## TlGeTa2Te2 (No. 194)
r²SCAN+rVV10 results
volume per atom: 25.1 Å^3/atom